DFT-PBEsol predicts that Cd8Hg2Te3SSe6 in #6 has a calculated density of 6.111 g/cm³, an average nearest-neighbor distance of 2.644 Å, a c of 18.07 Å, a β (conventional cell) of 97.89 deg, an avg. distance from S to its 4 NNs of 2.563 Å and an avg. distance from Te to its 4 NNs of 2.783 Å.
DFT-r2SCAN gives a substitutional bismuth impurity at the aluminum site in rhombohedral AlLaO₃ in R3̄c, rhombohedral (1 of 8 replaced) a unit-cell edge length a of 5.510 Å, a c of 13.35 Å, a mean distance between the dopant and its 6 nearest neighbours of 2.228 Å and a relative change in volume per atom of 7.260 %.
DFT-PBEsol predicts that AuCoS2(10-10) surface in #166 (4.8 Å thick layer) (remark: doubtful) has a γ_surf of 0.95 J m-2.
DFT-PBEsol predicts that the (11-20) surface of Ru3Ir2Ni in P3m1 (6.7 Å film) has a density of states within about 0.2 eV of the Fermi energy of 1.504 states/eV per atom.
DFT-r2SCAN predicts that MgAgBi(110) surface in #216 (11.7 Å thick layer) has a density of states within about 0.2 eV of the Fermi energy of 0.136 states/eV per atom.
r²SCAN+D3(BJ) predicts that a sheet of Y2CI2 in P-3m1 (1 layer) has a cleavage energy E_cl of 0.27 J m-2.
DFT-PBEsol gives Li2ZnSi(0001) surface in #194 (16.3 Å thick layer) a γ_surf of 0.44 J m-2.
DFT-PBEsol gives a zinc atom occupying a palladium lattice site (ZnPd) (11-fold site) in Pd5AuAs in #123 (substitution level 1/20) a substitutional energy of -0.21 eV.